We ran r²SCAN+rVV10 on a Cl atom (bonded to 3 W of the surface) of the adsorbed product of the step HfCl4 → HfCl3* + Cl* on W(110) with half a monolayer of O adsorbed at three-fold hollows in a (2×1) pattern (surface concentration Γ = 0.88 nm⁻²) (remark: the product may have lower forms) and found that its shortest Cl–W_surf bond distance is 2.48 Å, its maximum bond length r_max(Cl–W_surf) is 2.65 Å and its height above the topmost non-hydrogen atom of the adsorbate-free surface is 0.8 Å.